DFT results

Formula  Space group  Case  Theory  Remark  Result
Li2TaNbO6  C2/c  -  DFT (PBE)  -  harmonic average of the effective mass of holes over crystal directions 1.633 m_e; relative energy vs. C2 ordering -0.247 meV per atom
CsCl-type LaAg  -  under biaxial strain of +2% in the (001) plane, other dimensions fixed  DFT (PBE)  -  average nearest-neighbor distance 3.362 Å; shortest La–neighbor distance in the first coordination shell 3.362 Å; maximum distance from La to its first-shell neighbors 3.362 Å
VN  P63mc  +0.5% biaxial strain in the (0001) plane  DFT (PBE)  -  strain perpendicular to the (0001) plane -0.401 %
InCu2ScO4  P-3m1  under biaxial strain of +3% in the (0001) plane, other dimensions fixed  DFT (r2SCAN)  doubtful  ΔE vs. the undeformed cell 18.63 meV per atom
CsPbBr2I  Amm2  +1.5% uniaxial strain along [100]  DFT (PBEsol)  -  maximum distance from I to its first-shell neighbors 3.159 Å; ⟨ε⊥⟩ -0.240 %
ordered Hf0.5Zr0.5O2  Cmmm  -  DFT (PBEsol)  -  density ρ 7.336 g cm⁻³; average nearest-neighbor distance 2.086 Å; unit-cell edge length a 6.837 Å; unit-cell parameter b 6.849 Å; cell length c 3.226 Å; shortest interatomic distance involving Zr 2.095 Å
W2Ta2Ge3Si5  Pm  -  optB88-vdW  -  electronic DOS in a window of about ±0.4 eV centered on the Fermi energy 0.274 states/eV per atom
WTiN2  P-6m2  at p = 2 GPa  DFT (r2SCAN)  -  electronic DOS in a window of about ±0.2 eV centered on the Fermi energy 0.422 states/eV per atom; mean Fermi speed 2.484 10⁵ m/s
Sn2GeS6  -  two-dimensional (2D) nanosheet, constrained to the Sn2GeSe6 lattice  DFT (LDA)  -  electron affinity χ 5.76 eV
TaCo2Ge2  Pbcm  -  DFT (PBE)  -  magnetic moment 0.00 Bohr magnetons per atom
HgSnSe2  R-3m  on the lattice of PbSnSe2  DFT (PBE)  -  electronic DOS in a window of about ±0.2 eV centered on the Fermi energy 0.452 states/eV per atom; mean Fermi speed 5.531 10⁵ m/s
MoTi2HfN4  P3m1  -  DFT (PBE)  -  volume per atom 10.3 Å^3/atom
Ni3PtSi4  P2_1  -  DFT (PBE)  -  electronic DOS in a window of about ±0.4 eV centered on the Fermi energy 0.296 states/eV per atom
bismuth telluride  -  two-dimensional (2D) nanosheet  DFT (PBEsol)  -  electron affinity χ 4.44 eV
Ru2Pt2GeSi3  Pm  -  DFT (PBE)  -  formation enthalpy -0.59 eV atom⁻¹
LaY2TiO6  P3m1  -  DFT (PBE)  -  magnetic moment 0.10 Bohr magnetons per atom